orthorhombic Cu2SrO3 (No. 65), Cu-site Ca (Ca_{Cu}), 1 in every 12 substituted by DFT (PBEsol) → density of states within about 0.4 eV of the Fermi energy 0.307 states/eV per atom
orthorhombic BiInCuCo(110) (No. 26), d_slab = 9.7 Å by DFT (PBEsol) (remark: doubtful) → density of states within about 0.2 eV of the Fermi energy 0.780 states/eV per atom
Sn4Ge9Si3 (P1), P substituting for Ge (site 7 of 9), 1 in 18 by DFT (r2SCAN) → computed occupied-unoccupied gap 0.000 eV
NiGaAlO4 (Imma), Sn substituting for Ga, 1 in 4 by DSH (remark: not the ground state; doubtful: the moment doesn't fit the electron count, so bands are partly filled on this k-mesh) → computed max. energy gap near EF 2.952 eV, computed occupied-unoccupied gap 0.000 eV, net spin magnetisation per cell 8 μB, largest on-site spin moment 1.794 μB